rev-vdW-DF2 predicts that HCOOH* → CHOH* + O* on Rh(111) precovered with 3.0 PF3/nm² (A = 1.01 nm²) (remark: this method missed its lab check on clean surfaces' barriers; the barrier may be too high, as the path starts above the reactants' lowest state) has a transition-state energy relative to the adsorbed reactant of 1.03 eV.

r²SCAN+rVV10//rev-vdW-DF2 predicts that CH2CNHCH2* dissociation to CH2CNHCH* + H* at the (111) surface of nickel (remark: the same calculation in rev-vdW-DF2 missed its lab check) has a transition-state energy relative to the adsorbed reactant of 0.51 eV.

RPBE//rev-vdW-DF2 predicts that the reaction Ir(MeCp)(chd)* → Ir(cyclo[C(CH2)CHCHCHCH])(chd)* + H* on Ir(211) precovered with 7.7 CO per nm² (1.82 nm² cell, chd: 1,3-cyclohexadiene) (remark: an adsorbate's ring lies on the surface, and has nearly left its metal; the reactant is unbound in this method, so this means little) has a transition-state energy relative to the adsorbed reactant of 0.67 eV.

rev-vdW-DF2 gives the reaction Co(acac)2* → Co(acac)* + acac* on Co/Si-terminated CoSi(100) precovered with 14.1 Si per nm² (1.56 nm² cell, acac: acetylacetonate) (remark: this method missed its lab check on clean surfaces' barriers; the surface itself rearranges; an adsorbed state may be short-lived; DFT didn't follow the whole path) a transition-state energy relative to the adsorbed reactant of 0.84 eV.

r²SCAN+rVV10//rev-vdW-DF2 predicts that CNH2(ads) → CNH(ads) + H(ads) on tetragonal MoSi2(110) (Mo/Si termination) (remark: the same calculation in rev-vdW-DF2 missed its lab check) has a transition-state energy relative to the adsorbed reactant of 1.46 eV.

r²SCAN+rVV10//rev-vdW-DF2 predicts that the dissociation of SiHI* into SiI* and H* on the Si-terminated HfSi(210) surface (lattice parameters b < c < a) (remark: the same calculation in rev-vdW-DF2 missed its lab check) has a transition-state energy relative to the adsorbed reactant of 0.59 eV.

rev-vdW-DF2 gives the reaction Si3H8* → SiH3SiH2* + SiH3* on Si-terminated CoSi2(111) precovered with 1.3 iPr-amd per nm² (1.49 nm² cell, iPr-amd: N,N'-diisopropylacetamidinate) (remark: this method missed its lab check on clean surfaces' barriers; a lower path, on which other bonds change too, may exist; only an estimate, as no saddle converged) a transition-state energy relative to the adsorbed reactant of 0.67 eV, an E_a of the reverse step, with the products adsorbed apart as the reference of 1.94 eV and an E_a,app (from the gas-phase reactant) of 0.27 eV.

rev-vdW-DF2 gives the reaction Ni(NO)* → Ni* + NO* on Ni/Si-terminated NiSi(010) (axes b < a < c) (remark: this method missed its lab check) a transition-state energy relative to the adsorbed reactant of 0.49 eV.

RPBE//rev-vdW-DF2 gives the reaction AlCl3* → AlCl2* + Cl* on Al/Sc-terminated Al3Sc(111) precovered with 4.3 N(CH3)2 per nm² (1.16 nm² cell) (remark: the layer rearranges into a higher form than its reference, and a lower one may exist; the saddle has no imaginary mode on a rigid slab; the surface itself rearranges; the reactant is unbound in this method, so this means little) a transition-state energy relative to the adsorbed reactant of 0.64 eV.

optB88-vdW//rev-vdW-DF2 predicts that the reaction CH3CH2I* → C2H5* + I* on Ru(0001) precovered with 1.3 dmpd per nm² (1.59 nm² cell, dmpd: 2,4-dimethylpentadienyl) (remark: the same calculation in rev-vdW-DF2 missed its lab check on clean surfaces' barriers; further bonds break past the saddle) has a transition-state energy relative to the adsorbed reactant of 0.18 eV and an E_a of the reverse step, with the products adsorbed apart as the reference of 1.64 eV.

r²SCAN+rVV10//rev-vdW-DF2 predicts that the reaction RuCp2* → Ru(Cp)* + (Cp)* on Al-terminated RuAl(100) precovered with 14.9 Al per nm² (A = 1.61 nm²) (remark: the same calculation in rev-vdW-DF2 missed its lab check on clean surfaces' barriers; the layer is metastable; DFT didn't follow the whole path) has a transition-state energy relative to the adsorbed reactant of 0.10 eV and an E_a,app (from the gas-phase reactant) of -0.66 eV.

RPBE//rev-vdW-DF2 gives the reaction Ti(N(CH3)2)4* → Ti(N(CH3)2)3* + N(CH3)2* on Si-terminated C54-TiSi2(111) precovered with 7.7 CH3 per nm² (A = 1.82 nm²) (remark: the surface itself rearranges; the barrier may be too high, as the path starts above the reactants' lowest state; the layer rearranges into a higher form than its reference, and a lower one may exist; the reactant is unbound in this method, so this means little) a transition-state energy relative to the adsorbed reactant of 3.70 eV.

rev-vdW-DF2 predicts that the reaction AlCpCl* → Al(Cp)* + Cl* on Al/Cu-terminated θ-CuAl2(101) (remark: this method missed its lab check) has a transition-state energy relative to the adsorbed reactant of 0.05 eV.

r²SCAN+rVV10//rev-vdW-DF2 predicts that the reaction Al(N(CH3)2)2(MeCp)* → Al(N(CH3)2)2* + (MeCp)* on Al-terminated D023-ZrAl3(110) (remark: the same calculation in rev-vdW-DF2 missed its lab check) has a transition-state energy relative to the adsorbed reactant of 0.47 eV and an E_a,app (from the gas-phase reactant) of -2.74 eV.

rev-vdW-DF2 predicts that the ZrF3* → ZrF2* + F* step on ZrSi2(021) with Si termination and axes c < a < b (remark: this method missed its lab check) has a transition-state energy relative to the adsorbed reactant of 0.96 eV.

optB88-vdW//rev-vdW-DF2 gives Si(CH3)2* dissociating to SiCH3* + CH3* on Al/Cu-terminated η2 CuAl(001) in the b < c < a axis convention (remark: the same calculation in rev-vdW-DF2 missed its lab check) a transition-state energy relative to the adsorbed reactant of 0.90 eV.

rev-vdW-DF2 predicts that the decomposition of chemisorbed or physisorbed SiF2I2 to surface-bound SiFI2 and F on Si/Ti-terminated Ti5Si3(0001) (remark: this method missed its lab check; the program warned about an electronic state; an adsorbate has partly split; the barrier may be too low, as DFT didn't follow the whole path; it probably has a faster way to split) has a transition-state energy relative to the adsorbed reactant of 0.25 eV.

r²SCAN+rVV10//rev-vdW-DF2 predicts that the reaction Hf(NH3)Br3* → HfBr3* + NH3* on Hf/N-terminated HfN(100) (remark: the same calculation in rev-vdW-DF2 missed its lab check) has a transition-state energy relative to the adsorbed reactant of 0.71 eV.

RPBE//rev-vdW-DF2 gives SiH2I2* → SiH2I* + I* on Si-terminated PtSi(011) (b < a < c) with 5.1 F nm⁻² preadsorbed (A = 1.58 nm²) (remark: it may split as it lands; the barrier may be too high, as the path starts above the reactants' lowest state; the surface itself rearranges; the layer rearranges into a higher form than its reference, and a lower one may exist; the reactant is unbound in this method, so this means little) a transition-state energy relative to the adsorbed reactant of 1.33 eV.

r²SCAN+rVV10//rev-vdW-DF2 predicts that the reaction NbBr5* → NbBr4* + Br* on Si-terminated NbSi2(10-12) precovered with 6.5 CH3 per nm² (A = 1.53 nm²) (remark: the same calculation in rev-vdW-DF2 missed its lab check on clean surfaces' barriers; the surface itself rearranges; includes a transfer of charge that depends on the cell, and is probably overstated; it may split as it lands; the barrier may be far too high, as the path may not begin at the reactant's lowest pose; the layer rearranges into a higher form than its reference, and a lower one may exist; may include a further rebuilding of the surface; only an estimate, as no saddle converged) has a transition-state energy relative to the adsorbed reactant of 0.93 eV.

RPBE//rev-vdW-DF2 gives the reaction Si2H6* → SiH3SiH2* + H* on Ru/Si-terminated CsCl-type RuSi(110) precovered with 14.4 Si per nm² (A = 0.97 nm²) (remark: the reactant is unbound in this method, so this means little) a transition-state energy relative to the adsorbed reactant of 0.83 eV.

rev-vdW-DF2 predicts that the reaction Si2Cl6* → 2 SiCl3* on Ni-terminated δ-Ni2Si(100) (axes b < a < c) precovered with 13.4 Si per nm² (A = 1.05 nm²) (remark: this method missed its lab check on clean surfaces' barriers; a lower path, on which other bonds change too, may exist; only an estimate, as no saddle converged) has a transition-state energy relative to the adsorbed reactant of 0.73 eV and an E_a,app (from the gas-phase reactant) of 0.13 eV.

RPBE//rev-vdW-DF2 predicts that H2O(ad) → OH(ad) + H(ad) on Mo(110) with toluene precoverage 1.1 nm⁻² (A = 1.75 nm²) has a transition-state energy relative to the adsorbed reactant of 0.59 eV and an E_a of the reverse step, with the products adsorbed apart as the reference of 1.76 eV.

optB88-vdW//rev-vdW-DF2 gives H transfer to the surface (Si2H6* → SiH3SiH2* + H*) on the Si-terminated (112) slab of tetragonal WSi2 with a preadsorbed F layer of 16.9 atoms nm⁻² (A = 1.24 nm²) (remark: the same calculation in rev-vdW-DF2 missed its lab check on clean surfaces' barriers; the surface itself rearranges; the layer rearranges into a lower form than its reference; the layer has a lower arrangement that the search missed; counts from the reactant's rearranged layer; the top may be too high, as its layer is in a higher form than the reactant's; may include a further rebuilding of the surface) a transition-state energy relative to the adsorbed reactant of 1.61 eV and an E_a of the reverse step, with the products adsorbed apart as the reference of 1.14 eV.